HgAg2SiS3Te (No. 8), -1% biaxial strain in the (010) plane
functional: PBEsol
strain energy: 1.291 meV/atom
half-trace of the in-plane stress tensor (compression negative): -0.856 GPa

NaAg2AlCl6 (R3), +2.4% biaxial strain in the (10-10) plane, other dimensions held
functional: PET-MAD-S 1.6 (machine-learned potential)
strain energy: 5.172 meV/atom
half-trace of the in-plane stress tensor (compression negative): 1.459 GPa

Nb2Co3Cu (R-3m), -2% biaxial strain in the (10-10) plane
functional: SevenNet-0 (machine-learned potential)
strain energy: 9.368 meV/atom
half-trace of the in-plane stress tensor (compression negative): -5.904 GPa

CoRu5Ta2 (No. 123), +1.5% biaxial strain in the (100) plane
functional: PET-OMat-S (machine-learned potential)
strain energy: 5.881 meV/atom
half-trace of the in-plane stress tensor (compression negative): 4.277 GPa

In4NPSb2 (No. 160), +1.5% biaxial strain in the (0001) plane
functional: MACE-MPA-0 (machine-learned potential)
strain energy: 3.189 meV/atom
half-trace of the in-plane stress tensor (compression negative): 1.213 GPa

Sn3SeTe2 (No. 15), -0.8% biaxial strain in the (001) plane
functional: r²SCAN
strain energy: 0.922 meV/atom
half-trace of the in-plane stress tensor (compression negative): -0.535 GPa

Cu2Rb2STe (No. 38), +3% uniaxial strain along [010]
functional: PBEsol
strain energy: 1.219 meV/atom
σ_uniaxial (tensile > 0): 0.556 GPa

spinel ZnGa2O4 (Fd-3m), +1.6% uniaxial strain along [001], other dimensions held
functional: PBEsol
strain energy: 1.441 meV/atom
σ_uniaxial (tensile > 0): 3.990 GPa

Bi2Ge3O9 (No. 176), +1.5% biaxial strain in the (0001) plane
functional: PET-OMat-S+D3(BJ) (machine-learned potential)
strain energy: 2.072 meV/atom
half-trace of the in-plane stress tensor (compression negative): 1.419 GPa

D023 InPd3, +1% biaxial strain in the (001) plane, other dimensions held
functional: PBEsol
strain energy: 3.331 meV/atom
half-trace of the in-plane stress tensor (compression negative): 3.382 GPa

Sr3GeO (No. 62), -1.2% uniaxial strain along [010]
functional: r²SCAN
strain energy: 1.118 meV/atom
σ_uniaxial (tensile > 0): -1.100 GPa

Ga3AuSc2 (No. 156), +3.6% shear strain between [0001] and [11-20]
functional: PET-MAD-S 1.6 (machine-learned potential)
strain energy: 4.688 meV/atom
shear stress: 2.256 GPa

Au4NbMg3 (No. 123), +1% biaxial strain in the (001) plane
functional: MS-PBEl
strain energy: 1.042 meV/atom
half-trace of the in-plane stress tensor (compression negative): 0.928 GPa

Cu2Au3 (No. 164), +2.4% uniaxial strain along [11-20]
functional: MACE-MPA-0 (machine-learned potential)
strain energy: -0.555 meV/atom
σ_uniaxial (tensile > 0): -0.043 GPa

Hg4MgS2Se3 (No. 160), -2.25% biaxial strain in the (0001) plane, other dimensions held
functional: SevenNet-0 (machine-learned potential)
strain energy: 9.348 meV/atom
half-trace of the in-plane stress tensor (compression negative): -2.410 GPa

Ag6GeSO8 (No. 141), +0.5% biaxial strain in the (001) plane
functional: MS-PBEl
strain energy: 0.063 meV/atom
half-trace of the in-plane stress tensor (compression negative): 0.356 GPa

Al4Cu2Rh (No. 65), -1% biaxial strain in the (001) plane
functional: PBEsol
remark: doubtful
strain energy: 2.555 meV/atom

SrCu3Ge4O12 (Im-3), +1% biaxial strain in the (001) plane
functional: PET-OMat-S (machine-learned potential)
strain energy: 2.366 meV/atom
half-trace of the in-plane stress tensor (compression negative): 3.714 GPa

h-zirconium ruthenium phosphide (No. 189), +1% biaxial strain in the (11-20) plane
functional: PET-OMAD-S (machine-learned potential)
strain energy: 3.224 meV/atom
half-trace of the in-plane stress tensor (compression negative): 3.466 GPa

SiS (Cmc21), +1.5% uniaxial strain along [100]
functional: HSE06+D3(BJ)
strain energy: 2.643 meV/atom
σ_uniaxial (tensile > 0): 2.595 GPa

Cu2HgTiS4 (I-42m), +1.5% uniaxial strain along [100]
functional: WC
strain energy: 0.497 meV/atom
σ_uniaxial (tensile > 0): 0.527 GPa

Ba2KO6I (No. 148), +1.6% uniaxial strain along [11-20], other dimensions held
functional: SevenNet-l3i5 (machine-learned potential)
strain energy: 1.131 meV/atom
σ_uniaxial (tensile > 0): 1.323 GPa

CuY2Ge6 (No. 38), -2% uniaxial strain along [010]
functional: PET-OMat-S (machine-learned potential)
strain energy: 2.588 meV/atom
σ_uniaxial (tensile > 0): -2.052 GPa

LuTaSe4 (P2/c), +3.6% shear strain between [001] and [010]
functional: PET-OMat-S (machine-learned potential)
strain energy: 2.001 meV/atom
shear stress: 0.733 GPa